Li₂SnVBr₆ in #146 by r2SCAN+U+rVV10 → formation energy -1.3 eV/atom
Rb₄CdU₃O₁₂ in #229 by r2SCAN → field gradient Vzz (Rb) 0.70 ×10²¹ V/m², field gradient's asymmetry (Rb) 0.00, quadrupole coupling size (Rb) 2.25 MHz, highest NQR line (Rb) 1.13 MHz, field gradient Vzz (Cd) 0.00 ×10²¹ V/m², field gradient Vzz (U) 30.0 ×10²¹ V/m²
BaRh₆Sb₄ in #187 by r2SCAN → volume 19 Å³/atom
Cu₂Mn₃Cr(PO₄)₆ in #1 by r2SCAN+U → site moments (Cr) 2.36 μB
KPO₃ in #62 by r2SCAN → energy above hull 13 meV/atom, cohesive energy 4.99 eV/atom, density 2.43 g/cm³; vs expt.: KPO3 (phase not stated): density = 2.45 g/cm³ (293 K)
LiYRuH6 in F-43m by r2SCAN shifted to the HSE06 gap → refractive index at long wavelengths 2.24, electronic permittivity 5.00, refractive index at 589 nm 2.31, Abbe number 25, onset of direct absorption at 1 per μm 4.25 eV, calculated onset above band gap 0.20 eV
Sr6AgAu2N in P21/c by r2SCAN → states at Fermi level with spin-orbit coupling 0.52 per eV per atom
C₁₂H₂₄N₁₀O₈Zn in #2 by r2SCAN+rVV10 → bulk modulus 24 GPa
NbAu₄Zn₃ in #123 by r2SCAN → resistivity times mean free path along worst axis 17.7 ×10⁻¹⁶ Ω m²
Zr5FeRh2 in Pbam by r2SCAN → reflectance (450 nm) 56 %, reflectance (550 nm) 55 %, reflectance (633 nm) 55 %, reflectance (650 nm) 55 %
ZrTiGa in #194 by r2SCAN → unscreened plasma energy of free electrons 3.60 eV, least unscreened plasma energy over polarisations 3.02 eV, lowest plasmon 16.73 eV, sunlight absorbed by an opaque piece 45 %, daylight through a 10 nm film 22 %, width of hyperbolic range 0.00 eV
Ba₂MnSe₃ in #63 by r2SCAN+rVV10 → electron density of states mass 0.58 m_e, effective density of conduction states at 300 K 1.1e+19 per cm³, distance to the next conduction band of its spin 0.33 eV, hole mass 3.8 m_e, hole density of states mass 5.6 m_e, effective density of valence states at 300 K 3.3e+20 per cm³
Y₂IrIn₈ in #123 by r2SCAN → electrons per atom (filled shells, In 5p) 2.0, band centre from the Fermi level (filled shells, In 5p) -3.40 eV
La₂RhIr₃P₄ in #115 by r2SCAN → electrons per atom (filled shells, Ir 5d) 7.9, band centre from the Fermi level (filled shells, Ir 5d) -3.60 eV, electrons per atom (filled shells, P 3p) 3.5, band centre from the Fermi level (filled shells, P 3p) -4.90 eV
PbMnCl₅ in #15 by r2SCAN+U+rVV10 → formation energy -1.3 eV/atom
CuAs₂ in #14 by r2SCAN → bulk modulus 76 GPa
Eu₂Sn₃O₈ in #12 by r2SCAN → electrons per atom (filled shells, Sn 5p) 0.9, band centre from the Fermi level (filled shells, Sn 5p) -7.09 eV, electrons per atom (filled shells, O 2p) 5.0, band centre from the Fermi level (filled shells, O 2p) -5.66 eV
Ba₃Ga₂Al₄ in #12 by r2SCAN → nearest neighbours (Al–Al) 2.59 Å, nearest neighbours (Ga–Al) 2.61 Å, nearest neighbours (Ba–Ba) 3.45 Å, nearest neighbours (Ba–Al) 3.48 Å
BaAg₂Ga in #194 by r2SCAN → absorption of a small sphere in water (400 to 700 nm) 37 μm²/μm³, absorption of a small sphere in water (700 to 1350 nm) 5.3 μm²/μm³
PbIn₂I₈ in #12 by r2SCAN+rVV10 → energy above hull 28 meV/atom, cohesive energy 2.44 eV/atom, density 4.97 g/cm³, formation energy with spin-orbit coupling -0.587 eV/atom
ScMgNi in #107 by r2SCAN → resistivity times mean free path along worst axis 14.5 ×10⁻¹⁶ Ω m²
CaAg₄Sn₁₂ in #204 by r2SCAN → states at the Fermi level per eV per atom of its element (Ca 3d) 0.19, states at the Fermi level per eV per atom of its element (Ag 4d) 0.044, states at the Fermi level per eV per atom of its element (Sn 5s) 0.054, states at the Fermi level per eV per atom of its element (Sn 5p) 0.47
Zr₄RhCu₃ in #166 by r2SCAN → formation energy -0.3 eV/atom
KNb₃O₆(TeO₃)₂ in #57 by r2SCAN shifted to the HSE06 gap → refractive index at 589 nm (along a) 2.17, refractive index at 589 nm (along b) 2.09, refractive index at 589 nm (along c) 2.21